Computed values

r²SCAN+rVV10 predicts that GeBiSbTe4 (C2/m) has a volume of 31.9 Å³/atom.

HSE12s predicts that a film, in (010) orientation, of RuTa (with a thickness of about 10 Å) has a calculated band gap of 0.00 eV.